r²SCAN run on ordered Ge0.125Si0.875 [P-43m] finished: static dielectric constant = 12
r²SCAN, with independent particles run on Heusler SnPd2Sc finished: film's extinction coefficient k at 365 nm = 2.23, film's refractive index n at 365 nm = 2.76
r²SCAN run on Pd3Mo [Pmmn], (001) surface finished: surface energy = 1.8 J/m²
r²SCAN run on Si2Se [Ama2], (311) surface finished: surface energy = 0.8 J/m²
HSE run on Ga3VO7 [R3m] finished: computed least direct gap = 5.02 eV
r²SCAN+U run on Cu2PbO2 [C2/c] finished: bulk modulus = 57 GPa
r²SCAN, on the structure from r²SCAN run on LaTeF [P63/mmc] finished: electronic permittivity in r2SCAN = 7.10
DD-r²SCANH with spin-orbit coupling run on Sr5Si2N6 [C2/c] finished: excess of the least direct gap over the band gap by DD-r2SCANH = 0.17 eV
r²SCAN, harmonic run on VCu2RbS4 [Ama2] finished: lowest optical phonon at Γ (negative if imaginary) by r2SCAN = 49 cm⁻¹, highest phonon at Γ without the LO shift by r2SCAN = 484 cm⁻¹, lowest phonon among the waves that double the cell (negative if imaginary) by r2SCAN = 14 cm⁻¹, most imaginary phonon (negative, or 0 if there is none) by r2SCAN = 0 cm⁻¹, top of the phonon spectrum by r2SCAN = 496 cm⁻¹, mean phonon frequency by r2SCAN = 212 cm⁻¹
r²SCAN run on ScAsS [Pnma] finished: volume = 20 Å³ per atom
HSE run on Ac(CN2)Cl [P21/m] finished: computed band gap = 5.1 eV
G₀W₀@r²SCAN run on GaTi2C MAX phase finished: lifetime of electrons at 2 eV by G0W0 = 6.9 fs, inelastic mean free path of electrons at 2 eV by G0W0 = 2.21 nm, inelastic mean free path of electrons at 5 eV by G0W0 = 0.5 nm, lifetime of holes at 2 eV by G0W0 = 6.5 fs, inelastic mean free path of holes at 2 eV by G0W0 = 2.8 nm
Meep, on r²SCAN+rVV10 with the gap of HSE06 run on SnRhTe [P21/c] finished: wire-grid extinction ratio at 248 nm = 31.5 dB, wire-grid transmittance at 248 nm = 49 %
r²SCAN run on In5Pt2K [Immm] finished: volume = 24 Å³ per atom
r²SCAN run on Sr2CuTeO6 [I4/m] finished: shear modulus = 55 GPa, Young's modulus = 145 GPa
Boltzmann equation in r²SCAN run on CdCu2SiTe2S2 [Fmm2], temperature: 300 finished: mean lattice thermal conductivity in r2SCAN at 300 K = 2.29 W/(m K), lattice thermal conductivity in its worst direction at 300 K by the Boltzmann equation in r2SCAN = 1.87 W/(m K), ratio of the best direction's lattice thermal conductivity to the worst's at 300 K by the Boltzmann equation in r2SCAN = 1.39, mean width of the phonons, as a share of their frequency, at 300 K by the Boltzmann equation in r2SCAN = 3.44 %, share of the lattice thermal conductivity that is tunnelling between modes at 300 K by the Boltzmann equation in r2SCAN = 3.82 %